Simulation summary

With r2SCAN meta-GGA, we obtain for WRb₂Cl₆ in Fm3̄m a compression modulus of 16 GPa.
With PET-OMat-S (machine-learned potential), we obtain for TaVC₂ in P4/mmm a compression modulus of 299 GPa.
Calculations on HfGeSi in Fdd2 with optB88-vdW yield a compression modulus of 116 GPa.
Calculations on Co3Fe in Pm-3m with GGA-PBEsol yield a compression modulus of 221 GPa.
Calculations on W₂GeSiO₈ in Cmm2 with MACE-MPA-0 (machine-learned potential) yield a compression modulus of 203 GPa.
With PET-OMat-S (machine-learned potential), we obtain for Co₄V₃TiSi₄ in Pm a compression modulus of 195 GPa.
Calculations on GaScB₂N₄ in P4̄2m with GGA-PBEsol yield a compression modulus of 235 GPa.
Calculations on LaSc2S4Br in P4/mmm with GGA-PBEsol yield a compression modulus of 57 GPa.